First-principles data

MoOCl2 adsorbed on Mo(111) / RPBE//rev-vdW-DF2 (remark: the same calculation in rev-vdW-DF2 missed its lab check on binding energies) / harmonic free energy of adsorption at 10 Pa (200 °C) -3.47 eV / harmonic free energy of adsorption at 10 Pa (300 °C) -3.17 eV / harmonic free energy of adsorption at 10 Pa (400 °C) -2.87 eV
Cl segregant at the Ta-terminated Cu(111)/WC-type TaN(0001) coincidence interface, one solute per 0.66 nm² of interface, lattice-matched at 4:3 surface cells with a 30° twist, mismatch strain of -0.6% and -0.6% taken up by TaN / r2SCAN meta-GGA (remark: not checked against measurements; an idealized interface, with no sites tried inside the TaN; the host has moments that may be an artifact; the conductor would break within itself first) / free-surface segregation energy from a substitutional site in bulk Cu (negative if bound) (solute on the Cu fracture surface) -3.82 eV
fluorine incorporated in place of oxygen in an amorphous oxide of In, Ga and Zn in the atomic ratio 2:1:2, nearest neighbors of the original O atom: Ga (1.94 Å), Zn (1.98 Å), Zn (1.99 Å), In (2.22 Å), E$_F$ = E$_C$, vs. ½F$_2$ and ½O$_2$ / HSE06 (relaxed in HSE06) (remark: a learned potential made the glass; not checked against measurements; one site in one model) / formation energy (charge +1) -0.65 eV / formation energy (charge -1) 1.44 eV
gas-phase ion-pair formation e⁻ + NbO(OMe)2 → Nb(OMe)2⁺ + O⁻ + e⁻ / r²SCAN-D4//ωB97X-D3(BJ) (remark: not checked against measurements) / thermochemical threshold energy at 0 K 12.78 eV
α-quartz silicon(IV) oxide, (V$_{O}$–V$_{Si}$) defect complex, charge +1, spin 1/2, about C1 symmetry, nucleus: O with 1 O at 1.32 Å and 1 Si at 1.90 Å, part of the defect and with the most spin / HSE06 hybrid DFT (remark: this charge is never the stable one) / isotropic ¹⁷O hyperfine coupling a -54.2 MHz / axial ¹⁷O hyperfine coupling b (A∥ = a + 2b) -89.0 MHz / quadrupole coupling eQVzz/h of ¹⁷O -13.8 MHz / field-gradient asymmetry η 0.85 / net spin on the atom (in its Voronoi cell) 0.495 electrons / net s spin on the atom (in its PAW sphere) 0.010 electrons
gas-phase reaction Mo(MeCp)(CO)2(NO) + H2 → MoH(CO)2(NO) + MeCpH / r²SCAN-D4//PBE0-D3(BJ) (remark: not checked against measurements) / reaction enthalpy at 298 K 308.0 kJ/mol
the aqueous equilibrium H2S ⇌ HS⁻ + H⁺, ligand, in any protonation state: sulfide / ωB97M-V/C-PCM//B3LYP-D4 with no outer waters and a literature proton hydration energy (remark: the same calculation in ωB97M-V/SMD missed its lab check) / pKa at 25 °C 9.5
HfZrO$_4$ (hafnium zirconate) [Pc], Ge$_{Hf}$, polar orthorhombic phase, Hf and Zr in alternate (001) planes, charge +1, spin 1/2, about C1 symmetry, nucleus: O with 2 Hf at 2.01 to 2.24 Å and 1 Zr at 2.15 Å, 2.76 Å from the atom with the most spin / PBEsol on HSE06 geometries / isotropic ¹⁷O hyperfine coupling a -5.42 MHz / axial ¹⁷O hyperfine coupling b (A∥ = a + 2b) -10.7 MHz / quadrupole coupling eQVzz/h of ¹⁷O 1.46 MHz / net spin on the atom (in its Voronoi cell) 0.068 electrons